Within DFT (r2SCAN), BaMnGa2Ge (P4/mmm) (under biaxial strain of +2.4% in the (100) plane, other dimensions fixed) (remark: without LO-TO splitting) is found to have a top zone-centre optical mode of 308 cm^-1.